## RbAuI<sub>2</sub>Br<sub>6</sub> in P-1
r2SCAN+rVV10 results
formation energy per atom: -0.49 eV/atom

## C<sub>30</sub>H<sub>28</sub>CuN<sub>8</sub>O<sub>6</sub>S<sub>2</sub> in P-1
hybrid DFT (HSE06) results
maximum absolute local magnetic moment on Cu (atomic-sphere integration): 0.74 μ_B

## BaMgCo<sub>2</sub>F<sub>8</sub> in P-1
r2SCAN+U results
effective mass m<sub>n</sub>* for electrons 16° away from [1−11]: 2.5 mₑ
effective mass m<sub>n</sub>* for electrons 15° away from [111]: 3.4 mₑ
effective mass m<sub>n</sub>* for electrons 27° away from [10−1]: 7.0 mₑ

## Na<sub>2</sub>CdF<sub>4</sub> in Pbam
DFT (r2SCAN) results
electron effective mass: 0.57 mₑ

## C<sub>28</sub>H<sub>20</sub>CoN<sub>8</sub>O<sub>12</sub> in C2
hybrid DFT (HSE06) results
computed direct gap E<sub>g</sub>^dir: 2.63 eV

## Ag<sub>2</sub>SiF<sub>7</sub> in C2/c
r2SCAN+rVV10 results
n-type DOS effective mass: 6.2 mₑ
conduction band effective density of states N<sub>c</sub> at 300 K: 3.8e+20 per cm³
CB1–CB2 separation within the CBM spin channel: 0.00 eV
effective mass of holes: 5.6 mₑ
m*<sub>DOS</sub>,h: 8.6 mₑ
valence-band effective DOS at 300 K: 6.3e+20 per cm³

## SrCu<sub>5</sub>As<sub>2</sub> in Immm
DFT (r2SCAN) results
bulk resistivity times mean free path along the axis where the product is largest: 20.7 ×10⁻¹⁶ Ω m²

## Mg12Pd5Ga2 in C2/m
DFT (r2SCAN) results
DOS at E<sub>F</sub>: 0.32 per eV per atom

## chalcopyrite CdSnP<sub>2</sub>
hybrid DFT (HSE06) results
computed VBM–CBM gap: 1.20 eV
experimental value: band gap 1.17 eV (chalcopyrite, direct, lowest interband transition A)

## Pd2MnIn in Fm-3m
DFT (r2SCAN) results
mean atomic volume: 16.2 A^3/atom

## Ca4NF5 in Immm
r2SCAN shifted to the HSE06 gap results
refractive index along the a axis at 589 nm: 1.73
refractive index n along [010] at λ = 589 nm: 1.69
real part of the refractive index for E ∥ c at 589 nm: 1.72

## MgSc<sub>2</sub>S<sub>4</sub> in Pnma
DFT (r2SCAN) results
ΔE<sub>hull</sub>: 65 meV/atom
cohesive energy: 5.08 eV/atom
volumetric mass density: 2.70 g cm⁻³

## HfTaN in P4/nmm
hybrid DFT (HSE06) results
computed VBM–CBM gap: 0.00 eV

## Ra<sub>2</sub>AmS<sub>6</sub> in P4<sub>2</sub>/nmc
r2SCAN+rVV10 results
mean atomic volume: 27.1 A^3/atom

## PtSnP in P2<sub>1</sub>/c
DFT (r2SCAN) results
mean atomic volume: 19.3 A^3/atom

## MgNiRuIn in F-43m
DFT (r2SCAN) results
ε<sub>1</sub> at 633 nm: -4.5
imaginary dielectric function ε<sub>2</sub>(633 nm): 16

## Ca2Mg3Zn in R-3m
DFT (r2SCAN) results
spectral extent of optical hyperbolicity: 0.00 eV
absorptive part ε<sub>2</sub> of the interband dielectric function averaged from 800 to 2500 nm: 35

## Y<sub>6</sub>Ge<sub>3</sub>TeS<sub>2</sub> in C2/m
r2SCAN+rVV10 results
nearest-neighbour Y–Ge distance: 2.81 Å
nearest-neighbour Y–S distance: 2.88 Å
nearest-neighbour Y–Te distance: 3.03 Å

## Ba<sub>2</sub>Sb<sub>2</sub>O<sub>2</sub>Se<sub>3</sub> in C2/m
r2SCAN+rVV10 results
shear modulus of elasticity: 23.8 GPa
Young's modulus: 59.8 GPa
Poisson's ratio σ: 0.26
volumetric mass density: 5.66 g cm⁻³
bulk modulus: 38.7 GPa
elastic anisotropy index Aᵁ: 0.62

## Na2Pr4O2Cl9 in P21/m
hybrid DFT (HSE06) results
remark: 4f levels left out
computed VBM–CBM gap: 1.29 eV

## VMnCo<sub>4</sub>Ga<sub>2</sub> in R-3m
DFT (r2SCAN) results
shear modulus of elasticity: 102 GPa
Young's modulus: 260 GPa
Poisson's ratio σ: 0.27
volumetric mass density: 8.53 g cm⁻³
bulk modulus: 189 GPa
elastic anisotropy index Aᵁ: 0.90

## ordered BaAg<sub>2</sub>Sn<sub>0.5</sub>Ge<sub>1.5</sub> in P-4m2
DFT (r2SCAN) results
Fermi-level density of states g(E<sub>F</sub>) in the presence of SOC: 0.44 per eV per atom

## SrPtP in P2<sub>1</sub>3
DFT (r2SCAN) results
stiffness coefficient c<sub>11</sub>: 129 GPa
stiffness coefficient c<sub>12</sub>: 77.5 GPa
stiffness coefficient c<sub>44</sub>: 42.3 GPa

## ordered Zr<sub>0.5</sub>Ti<sub>0.5</sub>O<sub>2</sub> in P2<sub>1</sub>2<sub>1</sub>2
r2SCAN shifted to the HSE06 gap results
direct optical absorption onset E<sub>onset</sub> at 1 μm⁻¹: 4.36 eV
computed onset–gap separation (E<sub>onset</sub> − E<sub>gap</sub>): 0.01 eV
direct optical absorption onset E<sub>onset</sub> at 10 μm⁻¹: 4.65 eV
α<sub>dir</sub>(589 nm): 0.00 per μm
photovoltaic efficiency limit of a 0.5 μm film from direct optical transitions: 0.0 %